| compound | space group | system | theory | remark | result |
|---|---|---|---|---|---|
| CsAgTeS₃ | P2₁/c | Cd_{Ag}, site fraction 1/4 | PBEsol | doubtful | net spin moment of the cell 1 μB |
| SrGe₂O₅ | C2/c | Ga_{Ge} (6-fold site), site fraction 1/8 | AM05 | - | net spin moment of the cell 1 μB; largest spin moment on one atom 0.227 μB |
| CaSnO₃ (calcium stannate) | R-3 | Co_{Sn}, site fraction 1/8 | r2SCAN | - | net spin moment of the cell 5 μB; largest spin moment on one atom 3.215 μB |
| MgCr2O4 | Cmcm | neutral O vacancy (next to 4 Cr), 42-atom cell | LDA | not the ground state | net spin moment of the cell 36 μB; largest spin moment on one atom 3.015 μB |
| Fe₆Ga₂N | P4/mmm | S_{N}, site fraction 1/4 | HSE06 | - | net spin moment of the cell 63.31 μB; largest spin moment on one atom 3.000 μB |
| Zr₃GeO₈ | Fmm2 | Br_{O} (4-fold site), site fraction 1/16 | TM | - | net spin moment of the cell 1 μB; largest spin moment on one atom 0.292 μB |
| SrZnO₂ (strontium zinc oxide) | P3₁21 | P_{O}, site fraction 1/18 | PBEsol | - | net spin moment of the cell 1 μB |
| Mg₂AgInTe₄ | I-42m | Pb_{In}, site fraction 1/5 | LDA | doubtful: the moment doesn't fit the electron count, so bands are partly filled on this k-mesh | net spin moment of the cell 0.560 μB; largest spin moment on one atom 0.045 μB |
| SrPuO₄ | R-3m | Ta_{Pu}, site fraction 1/4 | PBEsol | - | net spin moment of the cell 5 μB; largest spin moment on one atom 2.255 μB |
| WAlO₄ | C2/m | Re_{Al}, site fraction 1/8 | DD-RSH-CAM | doubtful | net spin moment of the cell 2 μB |
| tetragonal barium molybdate | - | Er_{Mo}, site fraction 1/4 | TASK | - | net spin moment of the cell 6 μB; largest spin moment on one atom 3.048 μB |
| LiZnCl3 | - | neutral Cl vacancy (4-fold site) in a sheet, 40-atom cell | r2SCAN | - | net spin moment of the cell 1 μB; largest spin moment on one atom 0.227 μB |